Simulation summary

Task: estimate the PBEsol result for trigonal BaCaAg₂As₂ [P3̄m1] (ε_biax = +2% in the (112̄0) plane, all other strains zero) (remark: without LO-TO splitting).
Answer: highest-frequency Γ mode without LO–TO splitting 187 cm⁻¹

Q: What does HSE06 give for trigonal InAl₃AsSb₃ [P3m1] (at the lattice parameters of InGa₃AsSb₃) (remark: without LO-TO splitting)?
A: The highest-frequency Γ mode without LO–TO splitting is 355 cm⁻¹.

Q: What does BLYP give for CsBrF2 [P63/mmc] (remark: doubtful: it relaxed to a cell whose proportions differ from the given one's by over 8%; without LO-TO splitting)?
A: The highest-frequency Γ mode without LO–TO splitting is 469 cm⁻¹.

Q: What does r²SCAN give for trigonal Au₂CuAl₃ [P3̄m1] (remark: without LO-TO splitting)?
A: The highest-frequency Γ mode without LO–TO splitting is 271 cm⁻¹.

Task: estimate the HISS result for SrTi2Ir3 [P4/mmm] (remark: without LO-TO splitting).
Answer: highest-frequency Γ mode without LO–TO splitting 373 cm⁻¹

Task: estimate the PBEsol result for monoclinic TiNbSi₂ [C2/m] (remark: without LO-TO splitting).
Answer: highest-frequency Γ mode without LO–TO splitting 402 cm⁻¹

Task: estimate the r²SCAN result for trigonal MgZn₇S₄Se₄ [P3m1] (remark: without LO-TO splitting).
Answer: highest-frequency Γ mode without LO–TO splitting 391 cm⁻¹

Q: What does HSE06 give for hexagonal WPt₃ [P6₃/mmc] (remark: without LO-TO splitting)?
A: The highest-frequency Γ mode without LO–TO splitting is 199 cm⁻¹.

Q: What does rVV10 give for trigonal HfSnS₄ [P3̄m1] (remark: without LO-TO splitting)?
A: The highest-frequency Γ mode without LO–TO splitting is 335 cm⁻¹.

Q: What does WC give for Sr2CuO2F2 [I4/mmm] (remark: without LO-TO splitting)?
A: The highest-frequency Γ mode without LO–TO splitting is 488 cm⁻¹.

Task: estimate the PBEsol result for tetragonal CsAgCl₂ [P4/nmm] (remark: without LO-TO splitting).
Answer: highest-frequency Γ mode without LO–TO splitting 229 cm⁻¹

Q: What does HISS give for NbRuIrCo [Pmmm] (at 1.5 GPa) (remark: without LO-TO splitting)?
A: The highest-frequency Γ mode without LO–TO splitting is 247 cm⁻¹.